Computed values

Ba6Sr2Pd in Fm-3m | r2SCAN | a-axis lattice constant: 12.84 angstrom | volumetric mass density: 3.469 g/cc | avg. NN distance r_NN: 3.454 angstrom | shortest interatomic contact: 3.144 angstrom
trigonal Ir2Cu3Al3 in #156 | r2SCAN | a-axis lattice constant: 4.164 angstrom | unit-cell parameter c: 7.625 angstrom
tetragonal ordered FeGe0.5Si0.5 in #123 | r2SCAN | a-axis lattice constant: 2.788 angstrom | unit-cell parameter c: 5.608 angstrom
monoclinic Mg3Ga2SnO8 in #8, Cu replacing Mg (Cu(Mg)) (site 1 of 3), substituted fraction x = 1/6 | r2SCAN | a-axis lattice constant: 16.83 angstrom | unit cell dimension b: 3.290 angstrom | unit-cell parameter c: 5.663 angstrom | mean dopant-site bond length (CN = 4): 1.988 angstrom | relative change in mean atomic volume: -0.219 %
rhombohedral In5GaN6 in #146 | r2SCAN | a-axis lattice constant: 6.045 angstrom | unit-cell parameter c: 16.90 angstrom
HgGaTeI, Ge replacing Ga (Ge(Ga)) in a sheet, substituted fraction x = 1/9 | r2SCAN | a-axis lattice constant: 4.181 angstrom | thickness d from the bottommost to the topmost atom: 5.524 angstrom | mean dopant-site bond length (CN = 4): 2.724 angstrom | per-atom area change ΔA/A_0: 0.859 %
monoclinic ordered Sn0.25Ge0.75Se0.375Te0.625 in #6 | r2SCAN | a-axis lattice constant: 4.453 angstrom | unit cell dimension b: 4.146 angstrom | unit-cell parameter c: 24.45 angstrom | cell angle beta (conventional cell): 94.89 degrees
cubic Rh2ZnGe in #225 | r2SCAN | a-axis lattice constant: 5.996 angstrom